When a Ga vacancy defect in alpha-GaN (charge -1, spin 1, about Cs symmetry, nucleus: Ga with 4 N at 1.86 to 1.98 Å, 3.85 Å from the atom with the most spin, mean of 2 alike) is calculated with DD-PBE0 on HSE06 geometries, the nuclear quadrupole coupling constant (NQCC) of gallium-69 is -27.3 MHz and the net spin within the atom's Voronoi cell is 0.000 electrons.
When a Co atom occupying a Ga lattice site in monoclinic Ga2O3 (charge -1, spin 3/2, on the Ga site with 6 O at a mean 2.00 Å, about Cs symmetry, nucleus: Ga with 4 O at 1.81 to 1.87 Å, 3.34 Å from the atom with the most spin, mean of 2 alike) is calculated with PBEsol on HSE06 geometries, the nuclear quadrupole coupling constant (NQCC) of gallium-69 is 18.9 MHz and the net spin within the atom's Voronoi cell is 0.004 electrons.